Computed values

formula	system	theory	result
gas-phase ligand exchange Rh(hfac)(CO)2 + SiH2Cl2 → RhCl(CO)2 + SiH2ClOC(CF3)(CHC(CF3)(O))	hfac: hexafluoroacetylacetonate	ωB97X-D3(BJ)	Rh-Cl distance (new bond in the first product) 2.24 Å; Rh-Cl Mayer bond order (new bond in the first product) 0.84; Hirshfeld charge on the Rh in the first product 0.27 e; Si-O distance (new bond in the second product) 1.68 Å; Si-O Mayer bond order (new bond in the second product) 1.07; Hirshfeld charge on the Si in the second product 0.40 e
Rh(CH₃)₂Cl···Al(CH₃)₂Cl product complex formed by gas-phase ligand exchange between Rh(CH₃)Cl₂ and Al(CH₃)₃	2S+1 = 3	ωB97X-D3(BJ)	Rh-Cl distance (bond that the reaction breaks) 2.44 Å; Rh-Cl Mayer bond order (bond that the reaction breaks) 0.53; Al-C distance (bond that the reaction breaks) 4.91 Å; Al-C Mayer bond order (bond that the reaction breaks) 0.00; Rh-C distance (bond that the reaction forms) 2.01 Å; Rh-C Mayer bond order (bond that the reaction forms) 1.08